Hf5Fe4Cu (P4/mmm)
functional: PET-OMat-S (machine-learned potential)
lowest zone-centre optic mode frequency (negative when imaginary): 40.58 cm^-1

Hf2Pt9Zn (P4/mmm), Zr dopant on a Hf site, 1 out of 8
functional: DFT (r2SCAN)
density of states within about 0.4 eV of the Fermi energy: 0.497 states/eV per atom